* gas-phase reaction [Cd(OEt)2]2 → 2 Cd(OEt)2: a collision-limit estimate on r²SCAN-D4//PBE0-D3(BJ) (remark: not checked against measurements) log10 k∞ (s⁻¹), upper bound, 200 °C 2.2, log10 k∞ (s⁻¹), upper bound, 300 °C 5.1, log10 k∞ (s⁻¹), upper bound, 400 °C 7.2